DFT results

HfZrVTe6 (R3) by r2SCAN+D3(BJ)-ATM (remark: doubtful: it includes the strain energy of another functional's geometry) => E_f -0.8 eV/atom
TlAt (Fm-3m) by PBEsol+SOC => E_f -0.3 eV/atom
SrNi2Zn3 (Cmcm) by r2SCAN => E_f -0.3 eV/atom
ordered Cu₄Si₀.₅Ge₀.₅ (P4/m, #83) by r2SCAN => E_f 0.0 eV/atom
RhMnAs (P6₃mc, #186) by PET-OMat-S (machine-learned potential) => E_f -0.3 eV/atom
TiZrHfSiO₈ (I4̄, #82) by MACE-MPA-0 (machine-learned potential) => E_f -3.3 eV/atom
Pd₂₀Te₇ (R3̄, #148) by mBEEF (remark: doubtful: it includes the strain energy of another functional's geometry) => E_f -0.4 eV/atom
RhSr₂ (Fm3̄m, #225) by HSE06 (remark: doubtful: it includes the strain energy of another functional's geometry) => E_f -0.1 eV/atom
Ga₂InZnBa (Imm2, #44) by r2SCAN => E_f -0.4 eV/atom
Y₄N₂Te₃ (C2/m, #12) by AM05 (remark: doubtful: it includes the strain energy of another functional's geometry) => E_f -1.6 eV/atom
WNbS₃Se (P2₁/m, #11), free-standing 2D crystal, 1 monolayer by LDA (remark: doubtful: it includes the strain energy of another functional's geometry) => E_f -1.0 eV/atom
IrCoLaGe₂ (I4̄m2, #119) by LDA (remark: doubtful: it includes the strain energy of another functional's geometry) => E_f -0.7 eV/atom
Sr2Mg2AgAu3Zn2 (C2) by r2SCAN (remark: doubtful: it includes the strain energy of another functional's geometry) => E_f -0.5 eV/atom
Ag₆LaBa₂ (P6/mmm, #191) by PBEsol => E_f -0.2 eV/atom
Ni8Zn3Hg3Ge2 (Amm2) by LDA (remark: doubtful: it includes the strain energy of another functional's geometry) => E_f -0.1 eV/atom
Sn3S4Se2 (P3m1) by LDA => E_f -0.4 eV/atom
SnHgCu₂Se₃S (Cm, #8) by r2SCAN => E_f -0.3 eV/atom
NiNbSi (Pnma, #62) by vdW-DF-cx (remark: doubtful: it includes the strain energy of another functional's geometry) => E_f -0.8 eV/atom
Pb₄BaTe₂S₃ (Imm2, #44) by PET-OMat-S (machine-learned potential) => E_f -0.7 eV/atom
Cu₂PrGe₂ (I4/mmm, #139) by r2SCAN => E_f -0.6 eV/atom
U2MoWN8 (I4/mmm) by SevenNet-0 (machine-learned potential) => E_f -0.6 eV/atom
Co₂Mo (P6₃/mmc, #194) by PBEsol => E_f 0.0 eV/atom
Al₅NiLa₃ (P6̄2m, #189) by PBEsol => E_f -0.4 eV/atom
Sc6SnGeN (F-43m) by PET-MAD-S 1.6 (machine-learned potential) => E_f -0.9 eV/atom